Ca4Hf3ZrS12 (Pm) | r2SCAN (remark: doubtful: it includes the strain energy of another functional's geometry) | formation energy: -2.04 eV per atom
AgIn (C2/m, #12) | PBE | formation energy: 0.02 eV per atom
Hf2ZrSi3N8 (P1, #1) | PBEsol | formation energy: -1.22 eV per atom
alpha-Ta2C | PBEsol | formation energy: -0.66 eV per atom; vs experiment: formation enthalpy -210 kJ/mol (298.15 K)
Pb3GeSi8 (Cm) | r2SCAN (remark: doubtful: it includes the strain energy of another functional's geometry) | formation energy: 0.28 eV per atom
TiGeSi (C2/c, #15) | PBEsol (remark: doubtful: it includes the strain energy of another functional's geometry) | formation energy: -0.57 eV per atom
CsKTl2O2 (P-1, #2) | WC (remark: doubtful: it includes the strain energy of another functional's geometry) | formation energy: -1.08 eV per atom
Ti7C2N5 (C2/m, #12) | PBE (remark: doubtful: it includes the strain energy of another functional's geometry) | formation energy: -1.52 eV per atom
TiHfCN (P4mm, #99) | PET-OMAD-S (machine-learned potential) | formation energy: -1.48 eV per atom
InGaMgO4 (R3m, #160) | MACE-MPA-0 (machine-learned potential) | formation energy: -2.15 eV per atom
HfTa2Mo2WC6 (Pm) | LDA (remark: doubtful: it includes the strain energy of another functional's geometry) | formation energy: -0.36 eV per atom
γ-InSe (R3m), sheet, 1 layer | PBE+D3(BJ) | formation energy: -0.41 eV per atom
Pb2SnTiO6 (I4/m, #87) | SevenNet-l3i5 (machine-learned potential) | formation energy: -1.83 eV per atom
TaSbNbAsO10 (Amm2, #38) | r2SCAN (remark: doubtful: it includes the strain energy of another functional's geometry) | formation energy: -2.07 eV per atom
Hf4Nb2C3N3 (Pm, #6) | PBE (remark: doubtful: it includes the strain energy of another functional's geometry) | formation energy: -1.24 eV per atom
Hg3Zn3STe5 (P3m1, #156) | r2SCAN | formation energy: -0.35 eV per atom